{"compound": "clean W(110)", "system": "surface W atom (bonded to 10 W, and to Ga and C of the adsorbate; 0.1 Å above the adsorbate-free surface's top heavy atom) beside reacted GaEt3 (split into C4H10Ga (on W) and C2H5 (on W)), coverage = 0.88/nm2", "method": "r2SCAN+rVV10", "remark": "other products may be lower", "shortest bond length W-W [Å]": 2.71, "longest bond length W-W [Å]": 3.28, "bond length W-Ga (to the adsorbate) [Å]": 2.61, "bond length W-C (to the adsorbate) [Å]": 2.64}